Computed values

Compound  System  Theory  Remark  Result
SiOCH model surface of methylated a-SiO2 (2.8 Si-CH3/nm², 1.4 OH/nm²)  reaction Ru(tmm)(CO)3 → Ru(tmm)(CO)2* + CO (Ru(tmm)(CO)3 = tricarbonyl(trimethylenemethane)ruthenium) at a full inhibitor layer of tris(dimethylamino)(methyl)silane (bound by SiMe(NMe2)3 + H* → SiC5H15N2* + C2H7N; 0.7 per nm²), in-plane cell area 1.45 nm²  r2SCAN+rVV10  not checked against measurements; one patch of a glass that a learned potential made; the slab may have a lower form  transition-state level, with the zero of energy at the separated reactants 1.42 eV; activation energy Ea referenced to the adsorbed state 1.97 eV; ΔE‡ shift of the TS level by the inhibitor (inhibited − uninhibited, best site on each) 0.22 eV; reaction energy with the products still adsorbed, referenced to the separated reactants 1.21 eV; ΔE_rxn (separated reactants → separated products) 1.43 eV
amorphous Al2O3 with 7.2 OH per nm²  reaction O-H* + HfCpCl3 → O-Hf(C5H5)Cl2* + HCl (HfCpCl3 = trichloro(cyclopentadienyl)hafnium), 1.11 nm² cell  HSE06-D3(BJ)//r2SCAN+rVV10  r2SCAN+rVV10 missed its lab check on barriers; a higher saddle may lie on the way; a lower path may exist; one patch of a glass that a learned potential made; other bonds change too; the slab has a lower form  transition-state level, with the zero of energy at the separated reactants -1.03 eV
pristine W(110)  reaction Hf(MeCp)2Me2 → HfC13H15* + H* + H* + CH3* (in which further bonds part too; Hf(MeCp)2Me2 = dimethylbis(methylcyclopentadienyl)hafnium), in-plane cell area 1.13 nm²  rev-vdW-DF2//r2SCAN+rVV10  r2SCAN+rVV10 missed its lab check on barriers; a higher saddle may lie on the way; crowded by its periodic images; other bonds change too  transition-state level, with the zero of energy at the separated reactants -2.06 eV
pristine Co(0001)  reaction [C5H7O2]* + HfCl4 → Cl* + [C5H7O2]HfCl3* at a full inhibitor layer of acetylacetone (enol) (bound by Hacac → C5H7O2* + ½ H2; 2.7 per nm²), less one molecule per cell,, in-plane cell area 1.47 nm²  rev-vdW-DF2//r2SCAN+rVV10  not checked against measurements; a higher saddle may lie on the way; from a constrained structure, not a true saddle  transition-state level, with the zero of energy at the separated reactants -1.93 eV; activation energy Ea referenced to the adsorbed state 0.03 eV
amorphous HfO2 with 6.7 OH per nm²  reaction O-H* + Hf(NMe2)4 → O-Hf(NMe2)3* + HNMe2 (Hf(NMe2)4 = tetrakis(dimethylamido)hafnium), 1.19 nm² cell  r2SCAN+rVV10  this method missed its lab check on barriers; a lower path may exist; one patch of a glass that a learned potential made  transition-state level, with the zero of energy at the separated reactants -2.05 eV
pristine Ru(0001)  reaction HfCl4 → HfCl3* + Cl* at a full inhibitor layer of HCOOH (bound by HCOOH → CHO2* + ½ H2; 7.6 per nm²), less one molecule per cell,, in-plane cell area 1.57 nm²  optB88-vdW//r2SCAN+rVV10  not checked against measurements; a lower path may exist; from a constrained structure, not a true saddle; the inhibitors move aside, over an unknown barrier; the top may be a constrained point on the way into the layer  transition-state level, with the zero of energy at the separated reactants -0.08 eV; ΔE‡ shift of the TS level by the inhibitor (inhibited − uninhibited, best site on each) 2.17 eV
amorphous organosilicate dielectric (SiCOH) averaging 0.67 methyl groups per silicon atom (simulated as Si27C18O45H54)  reaction Si-CH3 + HBr → Si-Br + CH4 of one molecule with one Si-CH3 bond, representative scissile bond of 1.85 Å, attacked Si center bearing 3 O and 1 C, departing C bearing 3 H and 1 Si, angled 108°, 112° and 113° from that bond  r2SCAN on r2SCAN+rVV10 geometries  barely checked against measurements; the glass is a bond-switching model; probably about 0.2 eV too low, to judge by coupled cluster on molecules; a higher saddle may lie on the way  energy of the activated complex relative to the free gas and the bare glass 1.70 eV; activation energy Ea from the lowest-energy pre-reaction state at the bond 1.78 eV
SiOCN glass (H atomic fraction 11%, model stoichiometry Si40O40N18C10H14)  reaction Si-C + HF → Si-F + H-C of one molecule with one Si-C bond, at one 1.98 Å bond picked for a low transition state, with the attacked Si bonded to 2 O, 1 N and 1 C, and the leaving C to 2 H and 2 Si at angles of 97°, 109° and 140° to the bond  PBE0-D3(BJ) on r2SCAN+rVV10 geometries  barely checked against measurements; the glass is a bond-switching model; probably about 0.2 eV too low, to judge by coupled cluster on molecules  energy of the activated complex relative to the free gas and the bare glass 0.63 eV; activation energy Ea from the lowest-energy pre-reaction state at the bond 1.15 eV
non-crystalline GeS2  reaction S-S + HF → S-F + H-S of one molecule with one S-S bond, at one 2.05 Å bond picked for a low transition state and as typical, with the attacked S bonded to 1 S and 1 Ge, and the leaving S to 1 S and 1 Ge at an angle of 100° to the bond  r2SCAN+rVV10  barely checked against measurements; a learned potential made the glass; other bonds change too; probably about 0.2 eV too low, to judge by coupled cluster on molecules; the highest of 2 saddles; a higher saddle may lie on the way  energy of the activated complex relative to the free gas and the bare glass 2.02 eV; activation energy Ea from the lowest-energy pre-reaction state at the bond 2.41 eV
amorphous TiO2 with 4.1×10¹⁴ OH/cm²  reaction O-[C4H12NSi]* + Ru(EtCp)2 → O-Ru(EtCp)* + [C4H12NSi]EtCp* (Ru(EtCp)2 = bis(ethylcyclopentadienyl)ruthenium) at a full inhibitor layer of bis(dimethylamino)dimethylsilane (bound by SiMe2(NMe2)2 + H* → SiC4H12N* + C2H7N; 2.0 per nm²), in-plane cell area 1.46 nm²  optB88-vdW//r2SCAN+rVV10  not checked against measurements; one patch of a glass that a learned potential made  transition-state level, with the zero of energy at the separated reactants 2.24 eV; activation energy Ea referenced to the adsorbed state 3.27 eV; reaction energy with the products still adsorbed, referenced to the separated reactants 1.29 eV
pristine Cu(111)  reaction [C2H5S]* + HfCp(NMe2)3 → NMe2* + [C2H5S]Hf(C5H5)(NMe2)2 (HfCp(NMe2)3 = (cyclopentadienyl)tris(dimethylamido)hafnium) at a full inhibitor layer of ethanethiol (bound by EtSH → C2H5S* + ½ H2; 6.1 per nm²), less one molecule per cell,, in-plane cell area 1.48 nm²  optB88-vdW//r2SCAN+rVV10  not checked against measurements; from a constrained structure, not a true saddle  transition-state level, with the zero of energy at the separated reactants 1.80 eV; activation energy Ea referenced to the adsorbed state 2.79 eV
pristine Mo(110)  reaction MoCl5 → MoCl5* (between the inhibitors) at a full inhibitor layer of butanal (bound by butanal → C4H7O* + ½ H2; 5.9 per nm²), in-plane cell area 1.54 nm²  optB88-vdW//r2SCAN+rVV10  not checked against measurements; the inhibitors move aside, over an unknown barrier; the top may be a constrained point on the way into the layer  transition-state level, with the zero of energy at the separated reactants -0.57 eV
hydrogenated amorphous silicon carbonitride (SiCN:H) with 39% H (modelled as Si36N22C28H54)  reaction Si-CH3 + CH3OH → Si-OCH3 + CH4 of one molecule with one Si-CH3 bond, at one 1.86 Å bond picked for a low product, with the attacked Si bonded to 1 H, 2 N and 1 C, and the leaving C to 3 H and 1 Si at angles of 105°, 107° and 120° to the bond  r2SCAN+rVV10  barely checked against measurements; the glass is a bond-switching model; probably about 0.2 eV too low, to judge by coupled cluster on molecules  energy of the activated complex relative to the free gas and the bare glass 2.07 eV; activation energy Ea from the lowest-energy pre-reaction state at the bond 2.48 eV
BSG oxide with a 4:15 B-to-Si atomic ratio (simulation cell Si30B8O72)  reaction Si-O + HF → Si-F + H-O of one molecule with one Si-O bond, search over bonds of this kind, lowest result  r2SCAN on r2SCAN+rVV10 geometries  barely checked against measurements; the glass is a bond-switching model; probably about 0.2 eV too low, to judge by coupled cluster on molecules  energy of the activated complex relative to the free gas and the bare glass 0.69 eV
a-Si3N4 with 4.3 NH2/nm² and 4.3 NH/nm²  reaction N-H* + Hf(NEtMe)4 → N-Hf(NEtMe)3* + HNEtMe (Hf(NEtMe)4 = tetrakis(ethylmethylamido)hafnium) at a full inhibitor layer of acetylacetone (enol) (bound by Hacac + NH2* → C5H7O2* + NH3; 3.4 per nm²), in-plane cell area 1.16 nm²  rev-vdW-DF2//r2SCAN+rVV10  not checked against measurements; from a constrained structure, not a true saddle; its edge-sharing tetrahedra may be unusually reactive; one patch of a glass that a learned potential made; the slab has a lower form  transition-state level, with the zero of energy at the separated reactants 7.11 eV; activation energy Ea referenced to the adsorbed state 7.83 eV; ΔE‡ shift of the TS level by the inhibitor (inhibited − uninhibited, best site on each) 7.70 eV
hydroxylated monoclinic ZrO2(-111) facet bearing 4.5 bridging OH groups per square nanometer  reaction O-H* + Ru(tmm)(CO)3 → O-Ru(CO)3(tmm·H)* (Ru(tmm)(CO)3 = tricarbonyl(trimethylenemethane)ruthenium) at a full inhibitor layer of butanal (bound by butanal + H* → C4H9O*; 3.0 per nm²), less one molecule per cell,, in-plane cell area 1.33 nm²  rev-vdW-DF2//r2SCAN+rVV10  not checked against measurements; from a constrained structure, not a true saddle; the true top may be higher  transition-state level, with the zero of energy at the separated reactants 0.34 eV; activation energy Ea referenced to the adsorbed state 1.13 eV; ΔE‡ shift of the TS level by the inhibitor (inhibited − uninhibited, best site on each) -0.05 eV
a-Si:H (10% H, H12Si108 cell)  reaction Si-Si + HF → Si-F + H-Si of one molecule with one Si-Si bond, search over bonds of this kind, lowest result  rev-vdW-DF2 on r2SCAN+rVV10 geometries  barely checked against measurements; a learned potential made the glass; some cells of the glass have a lower form; probably about 0.2 eV too low, to judge by coupled cluster on molecules  energy of the activated complex relative to the free gas and the bare glass 0.19 eV
Cu2O(100) with 5.6 bridging OH/nm² (model of native copper oxide)  reaction O-H* + Hf(OiPr)4 → O-Hf(OiPr)3* + iPrOH (Hf(OiPr)4 = tetraisopropoxohafnium), in-plane cell area 1.43 nm²  optB88-vdW//r2SCAN+rVV10  r2SCAN+rVV10 missed its lab check on barriers; crowded by its periodic images  transition-state level, with the zero of energy at the separated reactants -1.66 eV
TiN (100), bare  reaction [C6H13S]* + MoCl5 → Cl* + [C6H13S]MoCl4 at a full inhibitor layer of hexanethiol (bound by HexSH → C6H13S* + ½ H2; 5.6 per nm²), in-plane cell area 1.78 nm²  r2SCAN+rVV10  not checked against measurements; a higher saddle may lie on the way; from a constrained structure, not a true saddle  transition-state level, with the zero of energy at the separated reactants 1.24 eV